Compound, Space group, System, Theory, Remark, Ionization potential [eV]
TiGeO4(010), No. 65, 9.8 Å film, GGA-PBE, -, 7.44
ZnSiN2, P3m1, "(11-20) surface, 6.1 Å film", LDA, -, 5.73
SnPtS2Se2, P2/m, "sheet, 2 layers", rev-vdW-DF2, -, 5.63
Cs2TiCl4Br2(110), No. 44, 18.0 Å film, revTPSS, -, 6.17
4H-SiC, P63mc, "(10-10) surface, 10.7 Å film, hydrogen-capped", GGA-PBE, -, 5.00
CuPt-ordered InGaSb2(11-20), -, 4.4 Å film, PBE+D3(BJ), -, 4.84
niobium vanadium carbide (Nb3VC2), No. 156, "(11-20) slab, 6.2 Å film", HSE, "doubtful: the step to a band edge, which was taken from another method's bands, may not hold here", 3.41
Ge2NCl, No. 31, "ultrathin sheet, 1 layer", LDA, -, 5.75